| formula | symmetry | system | functional | result |
|---|---|---|---|---|
| Sb$_2$InP$_3$ | P$\bar{6}$m2 | - | MACE-MPA-0 (machine-learned potential) | atomic volume 27.6 Å^3/atom |
| TbAg2Ga | Fm-3m | -1.6% uniaxial strain along [001] | PBEsol | total magnetic moment per atom 1.49 μB per atom |